First-principles data

Crystal	System	Method	Remark	Bader net atomic charge of the reacting N at the saddle point [e]	Bader net atomic charge of the reacting H at the saddle point [e]	Bader net atomic charge of the reacting Hf at the saddle point [e]	Bader net atomic charge of the reacting Cl at the saddle point [e]
amorphous Si3N4 with 4.3 NH2 and 4.3 NH per 100 Å² of surface	reaction N-H* + HfCl4 → N-HfCl3* + HCl at a full inhibitor layer of 1,2,4-triazole (bound by triazole + NH2* → C2H2N3* + NH3; 3.4 per nm²), 1.16 nm² of surface per supercell	r²SCAN+rVV10	one patch of a glass that a learned potential made; the slab has a lower form	-2.15	0.37	2.48	-0.44